First-principles data

Task: estimate the PBEsol on r2SCAN geometries result for one impact of a neutral 5 eV Cl atom on bare amorphous InGaZnO4 (incident along the normal, aimed at a point 0.1 Å from the highest In atom, on a line that passes 1.69 Å from O at the top and 0.10 Å from In 1.2 Å below the top, slab at 0 K, at the moment of the greatest force on the projectile) (remark: not checked against measurements; one trajectory, not a mean; a learned potential made the glass).
Answer: potential energy (relative to the slab at rest and the projectile far away) 2.90 eV

Task: estimate the r2SCAN+rVV10 on r2SCAN geometries result for one impact of a neutral 35 eV Ar atom on Cl/Si₀.₅Ge₀.₅(100)-(2×1) at a coverage of 1 Cl per dimer atom (incident along the normal, aimed at a point 0.1 Å from the highest atom, which is Cl, on a line that passes 0.10 Å from Cl 2.0 Å above the top and 0.75 Å from Ge at the top, slab at 0 K, at the moment of the greatest force on the projectile) (remark: not checked against measurements; one trajectory, not a mean).
Answer: potential energy (relative to the slab at rest and the projectile far away) 18.68 eV

Q: What does RPBE on r2SCAN geometries give for one impact of a neutral 50 eV Ar atom on (0001) surface of α-quartz SiO₂ with 9.7 geminal silanols per nm², after 9.7 OH/nm² have been substituted by Cl (incident along the normal, on a line that passes 1.93 Å from Cl 0.7 Å above the top and 0.54 Å from O 1.4 Å below the top, slab at 0 K, at the moment of the greatest force on the projectile) (remark: not checked against measurements; one trajectory, not a mean)?
A: The potential energy (relative to the slab at rest and the projectile far away) is 20.98 eV.

Task: estimate the PBEsol on r2SCAN geometries result for one impact of a neutral 35 eV Ar atom on (100) surface of silicon, initially bare with p(2×2) buckled dimers, after addition of 10.2 chlorine atoms per square nanometer (incident along the normal, on a line that passes 1.55 Å from Cl 0.7 Å below the top and 1.81 Å from Cl 1.9 Å below the top, slab at 0 K, at the moment of the greatest force on the projectile) (remark: not checked against measurements; one trajectory, not a mean).
Answer: potential energy (relative to the slab at rest and the projectile far away) 8.14 eV

Q: What does PBEsol on r2SCAN geometries give for one impact of a neutral 15 eV Ar atom on clean GaN(101̄0) surface (incident along the normal, aimed at a point 0.1 Å from the middle of the widest gap between the top atoms, on a line that passes 1.64 Å from N at the top and 1.73 Å from Ga 0.3 Å below the top, slab at 0 K, at the moment of the greatest force on the projectile) (remark: not checked against measurements; one trajectory, not a mean)?
A: The potential energy (relative to the slab at rest and the projectile far away) is 9.32 eV.

Task: estimate the RPBE on r2SCAN geometries result for one impact of a neutral 25 eV Cl atom on surface-fluorinated monoclinic HfO₂(1̄11) (F areal density 18.3 nm⁻²) (incident along the normal, on a line that passes 1.14 Å from F 1.0 Å above the top and 1.30 Å from Hf 0.5 Å below the top, slab at 0 K, at the moment of the greatest force on the projectile) (remark: not checked against measurements; one trajectory, not a mean).
Answer: potential energy (relative to the slab at rest and the projectile far away) 13.73 eV

Task: estimate the r2SCAN+rVV10 on r2SCAN geometries result for one impact of a neutral 50 eV Ar atom on bare Cu(111) (incident at 75° from the normal, on a line that passes 1.76 Å from Cu at the top and 1.16 Å from Cu at the top, slab at 0 K, at the moment of the greatest force on the projectile) (remark: not checked against measurements; one trajectory, not a mean).
Answer: potential energy (relative to the slab at rest and the projectile far away) 3.71 eV

Task: estimate the PBEsol on r2SCAN geometries result for one impact of a neutral 35 eV Ar atom on a-Al₂O₃ with F (reconstructed) (incident along the normal, on a line that passes 1.32 Å from F 0.7 Å above the top and 1.45 Å from Al 0.5 Å below the top, slab at 0 K, at the moment of the greatest force on the projectile) (remark: not checked against measurements; one trajectory, not a mean; a learned potential made the glass).
Answer: potential energy (relative to the slab at rest and the projectile far away) 10.10 eV

Q: What does RPBE on r2SCAN geometries give for one impact of a neutral 50 eV Ar atom on monolayer of MoS2 (incident at 75° from the normal, on a line that passes 1.74 Å from S at the top and 1.81 Å from S at the top, slab at 0 K, at the moment of the greatest force on the projectile) (remark: not checked against measurements; one trajectory, not a mean)?
A: The potential energy (relative to the slab at rest and the projectile far away) is 4.32 eV.

Q: What does r2SCAN+rVV10 on r2SCAN geometries give for one impact of a neutral 5 eV H atom on reconstructed, unterminated β-Si₃N₄(0001) slab (incident along the normal, aimed at a point 0.1 Å from the highest Si atom, on a line that passes 0.10 Å from Si 0.6 Å below the top and 1.66 Å from N at the top, slab at 0 K, at the moment of the greatest force on the projectile) (remark: not checked against measurements; one trajectory, not a mean)?
A: The potential energy (relative to the slab at rest and the projectile far away) is 4.83 eV.

Task: estimate the r2SCAN+rVV10 on r2SCAN geometries result for one impact of a neutral 25 eV Ar atom on single-layer WS₂ (incident along the normal, aimed at a point 0.1 Å from the highest atom, which is S, on a line that passes 0.10 Å from S at the top and 1.73 Å from W 1.6 Å below the top, slab at 0 K, at the moment of the greatest force on the projectile) (remark: not checked against measurements; one trajectory, not a mean).
Answer: potential energy (relative to the slab at rest and the projectile far away) 12.52 eV

Task: estimate the r²SCAN result for one impact of a neutral 75 eV Ar atom on bare W(110) slab (incident along the normal, on a line that passes 0.87 Å from W at the top and 0.84 Å from W 2.1 Å below the top, slab at 0 K, at the moment of the greatest force on the projectile) (remark: not checked against measurements; one trajectory, not a mean).
Answer: potential energy (relative to the slab at rest and the projectile far away) 39.91 eV

Q: What does PBEsol on r2SCAN geometries give for one impact of a neutral 15 eV Ar atom on Mo(110), with half a layer of O in threefold hollows (2×1) (incident along the normal, aimed at a point 0.1 Å from the highest atom, which is O, on a line that passes 0.10 Å from O 1.1 Å above the top and 1.65 Å from Mo at the top, slab at 0 K, at the moment of the greatest force on the projectile) (remark: not checked against measurements; one trajectory, not a mean)?
A: The potential energy (relative to the slab at rest and the projectile far away) is 6.42 eV.

Task: estimate the RPBE on r2SCAN geometries result for one impact of a neutral 50 eV Ar atom on clean MgO(100) surface (incident along the normal, on a line that passes 0.62 Å from O at the top and 1.48 Å from Mg at the top, slab at 0 K, at the moment of the greatest force on the projectile) (remark: not checked against measurements; one trajectory, not a mean).
Answer: potential energy (relative to the slab at rest and the projectile far away) 17.12 eV

Q: What does PBEsol on r2SCAN geometries give for one impact of a neutral 25 eV Xe atom on unsupported monolayer graphene (incident along the normal, on a line that passes 1.10 Å from C at the top and 1.11 Å from C at the top, slab at 0 K, at the moment of the greatest force on the projectile) (remark: not checked against measurements; one trajectory, not a mean)?
A: The potential energy (relative to the slab at rest and the projectile far away) is 8.88 eV.